{"formula": "CsCl-type RuTi(110) surface", "case": "8.6 Å slab", "xc": "PET-OMat-S (machine-learned potential)", "E_surf [J/m2]": 2.52}
{"formula": "trigonal GaAl2Sb3(11-20) surface", "sg": "P3m1, #156", "case": "6.5 Å slab", "xc": "PET-MAD-S 1.6 (machine-learned potential)", "E_surf [J/m2]": 0.65}